Computed values

According to DD-PBE0 on HSE06 geometries, the (Li_Ga + Mg_Ga) complex in wurtzite gallium nitride in P6_3mc (charge -1, spin 1, about Cs symmetry, nucleus: Ga with 4 N at 1.92 to 1.96 Å, 5.13 Å from the atom with the most spin) has a ⁶⁹Ga nuclear quadrupole coupling eQV_zz/h of 13.0 MHz and a net spin within the atom's Voronoi cell of -0.004 electrons.